ωB97X-D3(BJ) predicts that the product complex of the gas-phase protolysis ZrF4 + HBr → ZrBrF3 + HF (singlet) has a H–F distance (bond formed in the reaction) of 0.95 Å and a Mayer bond index of the H-F bond that the reaction creates of 0.88.
ωB97X-D3(BJ) predicts that the gas-phase addition of HF to RuOF$_4$ to form Ru(OH)F$_5$ (remark: spin-contaminated) has a H···F separation in the product after cleavage of this bond of 2.28 Å, a Mayer bond order (MBO) of the cleaved H–F bond in the product of 0.00, a new Ru–F bond length in the product of 1.85 Å, a Ru–F Mayer bond order in the product (new bond) of 0.84, a new H–O bond length in the product of 0.99 Å and a H–O Mayer bond order in the product (new bond) of 0.91.
ωB97X-D3(BJ) predicts that the PtHF$_5$ + H$_2$ → PtH$_2$F$_4$ + HF protolysis transition state in the gas phase (step 2 of 2 on the triplet surface) has a H–F distance (bond formed in the reaction) of 0.94 Å and a Mayer bond index of the H-F bond that the reaction creates of 0.91.
ωB97X-D3(BJ) gives the complex between the products Mo(OH)$_2$F$_4$ and HF of the gas-phase Mo(OH)F$_5$ + H$_2$O protolysis (multiplicity = 1) a H–F distance (bond formed in the reaction) of 0.97 Å and a Mayer bond index of the H-F bond that the reaction creates of 0.84.